compound & symmetry & system & functional & remark & result \\
\hline
SrZnGa2O5 (strontium zinc gallium oxide) & #5 & - & r2SCAN meta-GGA & - & lowest Γ-point phonon frequency excluding acoustic modes (imaginary reported as negative) 47.25 cm^-1; mean electronic dielectric constant ε_∞ 3.799; static refractive index n(0) averaged over directions 1.949 \\
SrN6 (strontium nitride) & #70 & at 2.5 GPa & r2SCAN meta-GGA & - & lowest Γ-point phonon frequency excluding acoustic modes (imaginary reported as negative) 16.66 cm^-1 \\
ordered Rb0.5K0.5Cl & #225 & - & r2SCAN meta-GGA & - & lowest Γ-point phonon frequency excluding acoustic modes (imaginary reported as negative) 95.78 cm^-1 \\
ScAuO2 & R-3m & - & DFT-LDA & - & lowest Γ-point phonon frequency excluding acoustic modes (imaginary reported as negative) 114.0 cm^-1 \\
KBrF6 & R-3 & - & r2SCAN meta-GGA & - & lowest Γ-point phonon frequency excluding acoustic modes (imaginary reported as negative) 73.53 cm^-1; mean electronic dielectric constant ε_∞ 2.426; static refractive index n(0) averaged over directions 1.557; linear birefringence (e-ray index minus o-ray index) 0.033 \\
ordered Ga0.25Al0.75N & #156 & -1.2% uniaxial strain along [0001] & r2SCAN meta-GGA & - & lowest Γ-point phonon frequency excluding acoustic modes (imaginary reported as negative) 142.0 cm^-1; orientation-averaged phonon thermal conductivity at room temperature 163.0 W/(m·K); phonon thermal conductivity perpendicular to the c-axis at room temperature 199.6 W/(m·K); κ_L along the c axis at room temperature 89.75 W/(m·K); average lattice thermal conductivity of the isotopically pure crystal at room temperature 169.5 W/(m·K) \\
SrNiRuGe2 & I-4m2 & -1.5% biaxial strain in the (001) plane & MACE-MPA-0 (machine-learned potential) & - & lowest Γ-point phonon frequency excluding acoustic modes (imaginary reported as negative) 109.0 cm^-1 \\
B2NP & #115 & at 6 GPa & DFT-LDA & - & lowest Γ-point phonon frequency excluding acoustic modes (imaginary reported as negative) 404.8 cm^-1 \\
ordered Cd0.375Hg0.25Zn0.375S & #156 & at 1.5 GPa & GGA-PBEsol & - & lowest Γ-point phonon frequency excluding acoustic modes (imaginary reported as negative) 16.54 cm^-1 \\
GeSb2SeTe3 & #160 & - & rVV10 & - & lowest Γ-point phonon frequency excluding acoustic modes (imaginary reported as negative) 32.93 cm^-1 \\
RbLiHgF6 (rubidium lithium mercury fluoride) & #149 & - & WC & doubtful: a missing or small moment may come from starting with too little spin, or none & lowest Γ-point phonon frequency excluding acoustic modes (imaginary reported as negative) 57.30 cm^-1 \\
ordered Cd0.75Zn0.25S0.75Te0.25 & #156 & +1.5% biaxial strain in the (0001) plane & PET-OMat-S (machine-learned potential) & - & lowest Γ-point phonon frequency excluding acoustic modes (imaginary reported as negative) 28.48 cm^-1 \\